When the loss of one H atom from adsorbed CH2CCCCH to the Mo(110) surface, leaving CHCCCCH* and H* is calculated with optB88-vdW//rev-vdW-DF2 (remark: not checked against measurements), the reaction energy relative to isolated adsorbed species, without coadsorbate interactions is -0.39 eV.

When the loss of one H atom from adsorbed CCC(CH3)CO to the Ru(10-15) surface, leaving CCC(CH2)CO* and H* is calculated with rev-vdW-DF2 (remark: not checked against measurements), the reaction energy relative to isolated adsorbed species, without coadsorbate interactions is -0.03 eV.